Calculated properties

PET-MAD-S 1.6 (machine-learned potential) predicts that Nb substituting for Zr in ZrZn3 (space group P63/mmc) (1 in 6) has a substitution energy of 0.8 eV.

PBEsol predicts that a Hg-for-Zn substitution (next to 2 Zn) in Sr3Zn3Ga (space group P-1) (on 1 of 12 sublattice sites) has a substitution energy of -0.7 eV.

SevenNet-l3i5 (machine-learned potential) predicts that an In-for-Bi substitution in Pd2BiO4 (space group P-1) (on 1 of 4 sublattice sites) has a substitution energy of 0.0 eV.

PBEsol predicts that a Se-for-Bi substitution in Cu2BiO4 (space group C2/c) (on 1 of 4 sublattice sites) (remark: doubtful: it relaxed to a cell whose proportions differ from the given one's by over 8%) has a substitution energy of 2.7 eV.